BaZrAs₂O₈ [P-3], substitutional Si impurity at the As site, 1 out of 6 by PBEsol → total magnetization of the cell 1 μ_B, maximum spin magnetic moment on a single atom 0.332 μ_B
YSc2N3 [Pmmn], C substituting for N (next to 4 Sc and 2 Y), 8.33% C by r²SCAN+rVV10 (remark: doubtful: the moment doesn't fit the electron count, so bands are partly filled on this k-mesh) → total magnetization of the cell 0.520 μ_B, maximum spin magnetic moment on a single atom 0.246 μ_B
Y₄FeZn₃ [P4/mmm], substitutional Ga impurity at the Zn site (14-fold site), 1 out of 12 by HSEsol (remark: doubtful) → total magnetization of the cell 8.656 μ_B
BeHgZn2S4 [R3m], Cu substituting for Zn (site 2 of 2), 1 in 8 by r2SCAN (remark: doubtful: the moment doesn't fit the electron count, so bands are partly filled on this k-mesh) → total magnetization of the cell 0.778 μ_B, maximum spin magnetic moment on a single atom 0.216 μ_B
MgZnSi₂P₄ [I-4], substitutional Au impurity at the Mg site, 1 out of 5 by PBEsol+U (remark: doubtful) → total magnetization of the cell 0.001 μ_B, maximum spin magnetic moment on a single atom 0.000 μ_B
Rb₂As₃ [Fmmm], neutral Rb vacancy defect (10-fold site), 30-atom supercell by PBEsol (remark: doubtful) → total magnetization of the cell 0.276 μ_B, maximum spin magnetic moment on a single atom 0.021 μ_B
MnFe4B2P [Fmmm], Te substituting for P, 1 in 4 by HSE12 → total magnetization of the cell 52.28 μ_B, maximum spin magnetic moment on a single atom 3.211 μ_B
anorpiment (As2S3) [P-1], Sb substituting for S (site 5 of 6), 1 in 24 by rVV10 → total magnetization of the cell 1 μ_B, maximum spin magnetic moment on a single atom 0.344 μ_B
Hg₂Zn₅S₆Te [R3m], substitutional Br impurity at the S site (site 2 of 6), 1 out of 18 by PBEsol (remark: doubtful: the moment doesn't fit the electron count, so bands are partly filled on this k-mesh) → total magnetization of the cell 0.542 μ_B, maximum spin magnetic moment on a single atom 0.032 μ_B
TiGeO4 [Pmmm], N substituting for O (next to 3 Ge), 12.5% N by r²SCAN+D3(BJ) → total magnetization of the cell 1 μ_B, maximum spin magnetic moment on a single atom 0.730 μ_B
K₂SrSnCl₆ [R3], substitutional Ba impurity at the K site (site 2 of 2), 1 out of 6 by AM05 → total magnetization of the cell 1 μ_B, maximum spin magnetic moment on a single atom 0.750 μ_B
Sc4Co3Zn [P4/mmm], Ag substituting for Zn, 1 in 4 by r2SCAN (remark: doubtful) → total magnetization of the cell 3.514 μ_B
BaCa₂MgSi₂O₈ [P-3], substitutional Ga impurity at the Si site, 1 out of 6 by r2SCAN → total magnetization of the cell 1 μ_B, maximum spin magnetic moment on a single atom 0.367 μ_B
Ti2SnPtS8 [P3m1], neutral S vacancy (site 1 of 8), 36-atom cell by rev-vdW-DF2 (remark: doubtful: the moment doesn't fit the electron count, so bands are partly filled on this k-mesh) → total magnetization of the cell 1.853 μ_B, maximum spin magnetic moment on a single atom 0.478 μ_B
ZrRuIrAl [F-43m], neutral Zr antisite on the Ru site, 32-atom supercell by mBJ (remark: doubtful: the moment doesn't fit the electron count, so bands are partly filled on this k-mesh) → total magnetization of the cell 2.341 μ_B, maximum spin magnetic moment on a single atom 0.866 μ_B
Na₂MnTeO₆ [R3], substitutional Se impurity at the O site (3-fold site), 1 out of 24 by PBEsol → total magnetization of the cell 12 μ_B, maximum spin magnetic moment on a single atom 2.504 μ_B
Cu2HgSiS4 [Pmn21], Sb substituting for Hg, 1 in 4 by LDA → total magnetization of the cell 0.925 μ_B, maximum spin magnetic moment on a single atom 0.214 μ_B
InGa₇TeSe₇ [P3m1], substitutional Cl impurity at the Se site (site 3 of 7), 1 out of 21 by LDA (remark: doubtful) → total magnetization of the cell 0.000 μ_B, maximum spin magnetic moment on a single atom 0.000 μ_B
15R-ZnS [R3m], substitutional Sb impurity at the Zn site (site 2 of 5), dopant: Sb, 5% by PBEsol → total magnetization of the cell 1 μ_B, maximum spin magnetic moment on a single atom 0.267 μ_B
MnPt3O6 [Cmmm], neutral O vacancy (4-fold site), 30-atom cell by r2SCAN (remark: not the ground state) → total magnetization of the cell 13.03 μ_B, maximum spin magnetic moment on a single atom 4.259 μ_B
LiInI4O12, Ti substituting for I (site 2 of 2) in a sheet, 1 in 8 by PBEsol → total magnetization of the cell 1 μ_B, maximum spin magnetic moment on a single atom 0.606 μ_B
α-La₂W₂O₉, substitutional Sr impurity at the La site (site 2 of 2), 1 out of 4 by r2SCAN → total magnetization of the cell 1 μ_B, maximum spin magnetic moment on a single atom 0.515 μ_B
Rb₂CoI₄ [P2₁/m], neutral interstitial Co, 28-atom supercell by r2SCAN → total magnetization of the cell 13 μ_B, maximum spin magnetic moment on a single atom 2.450 μ_B
Rb₄MnBr₆ [R-3c], neutral Rb vacancy defect (8-fold site), 44-atom supercell by PBEsol → total magnetization of the cell 19 μ_B, maximum spin magnetic moment on a single atom 4.358 μ_B
half-Heusler LiMgN, substitutional Pb impurity at the Li site, 1 out of 16 by PBEsol (remark: doubtful: the moment doesn't fit the electron count, so bands are partly filled on this k-mesh) → total magnetization of the cell 0.778 μ_B, maximum spin magnetic moment on a single atom 0.038 μ_B
rock-salt BaO [Fm-3m], substitutional Si impurity at the O site, dopant: Si, 6.25% by r²SCAN+D3(BJ)-ATM → total magnetization of the cell 2 μ_B, maximum spin magnetic moment on a single atom 1.068 μ_B
CaF2 [Fm-3m], Rh substituting for Ca, 1 in 8 by WC → total magnetization of the cell 3 μ_B, maximum spin magnetic moment on a single atom 2.235 μ_B
CdSiP₂ chalcopyrite, substitutional Mn impurity at the Cd site, 1 out of 10 by PBEsol → total magnetization of the cell 5 μ_B, maximum spin magnetic moment on a single atom 3.914 μ_B
H6Cu3ZnO6Cl2 [P-3m1], Ag substituting for Cu, 1 in 6 by PBEsol (remark: doubtful: the moment doesn't fit the electron count, so bands are partly filled on this k-mesh) → total magnetization of the cell 5.853 μ_B, maximum spin magnetic moment on a single atom 0.632 μ_B
Ag3AsO4 [P-43n], Mn substituting for Ag, 1 in 12 by HSEsol → total magnetization of the cell 5.004 μ_B, maximum spin magnetic moment on a single atom 4.312 μ_B
Cu₂InAlS₃Se [P1], substitutional Mn impurity at the Cu site (site 1 of 2), 1 out of 8 by r²SCAN+rVV10 → total magnetization of the cell 4.056 μ_B, maximum spin magnetic moment on a single atom 4.101 μ_B
RuIr₇ [Fm-3m], substitutional Mn impurity at the Ir site (next to 12 Ir), 1 out of 28 by PBEsol (remark: doubtful) → total magnetization of the cell 1.713 μ_B